Computed values

1. Ba2SbBr (R-3m): PET-OMAD-S (machine-learned potential) formation energy -1.6 eV/atom
2. CdHg2Zn2Te5 (R3m): BLYP (remark: doubtful: it includes the strain energy of another functional's geometry) formation energy -0.3 eV/atom
3. Cu2YLa (Fm-3m): HSE06 (remark: doubtful: it includes the strain energy of another functional's geometry) formation energy -0.2 eV/atom
4. Ba2Zn2SiSn (P-6m2): vdW-DF formation energy -0.5 eV/atom
5. BaPdZn2 (R-3m): MACE-MPA-0 (machine-learned potential) formation energy -0.4 eV/atom
6. Ga3B4P7 (R3m): PBEsol formation energy -0.2 eV/atom
7. YRh2Sn (I4/mmm): PET-MAD-S 1.6 (machine-learned potential) (remark: doubtful: it relaxed to a cell whose proportions differ from the given one's by over 8%) formation energy -0.8 eV/atom
8. Li2RbCsBr3Cl (Amm2): HSE06 formation energy -1.9 eV/atom
9. MgSn2BiAs (Cmc21): PBEsol formation energy -0.1 eV/atom
10. ZnYAgCa (P4mm): LDA formation energy -0.3 eV/atom
11. GeTe2 (I4/mmm): SCAN+rVV10 formation energy 0.0 eV/atom
12. SnBaKRbI6 (R3): r2SCAN formation energy -1.6 eV/atom
13. Al4CuMo3 (P4/mmm): PET-OMAD-S (machine-learned potential) formation energy -0.1 eV/atom
14. SnV2Zr2Ge (Imma): r2SCAN formation energy -0.5 eV/atom
15. VFeBi (P63/mmc): PET-OMat-S (machine-learned potential) formation energy 0.5 eV/atom
16. Ba2BiSbO6 (C2/m): BLYP (remark: doubtful: it includes the strain energy of another functional's geometry) formation energy -2.0 eV/atom
17. Mg2PtAg (P4/mmm): r2SCAN formation energy -0.6 eV/atom
18. MgSeO4 (Pmn21): PBEsol formation energy -1.4 eV/atom; vs experiment: MgSeO4 (phase not stated): formation enthalpy -968.51 kJ/mol (298 K)
19. LiKSe (P4/nmm): PET-OMAD-S (machine-learned potential) formation energy -1.2 eV/atom
20. perovskite AlSc3N: r2SCAN formation energy -1.2 eV/atom
21. Hg4BeS3Te2 (R3m): PBEsol formation energy -0.2 eV/atom
22. CaZn2SO6 (R-3): PBEsol formation energy -1.6 eV/atom
23. Pt3Mo (P4/mmm): r2SCAN formation energy -0.3 eV/atom
24. AgHfGe (P-6m2): HSE06 (remark: doubtful: it includes the strain energy of another functional's geometry) formation energy -0.2 eV/atom
25. TlSeS (P21/c): MS-B86bl formation energy 0.0 eV/atom
26. Ag4MgCaSe8 (I-4): PBEsol formation energy -0.4 eV/atom
27. Cd4Zn2MgO7 (Imm2): r2SCAN formation energy -1.5 eV/atom
28. MoVZr (Imma): PET-OMat-S (machine-learned potential) formation energy -0.1 eV/atom
29. Sr3GeO4 (Amm2): RPA@r2SCAN formation energy -2.6 eV/atom
30. HgMgLiSb (F-43m): HSE06 formation energy -0.4 eV/atom
31. Ca2ZnO3 (Immm): HSE06 formation energy -2.3 eV/atom
32. BiAsTe3 (P21/m): r2SCAN+SOC (remark: doubtful: it includes the strain energy of another functional's geometry) formation energy 0.0 eV/atom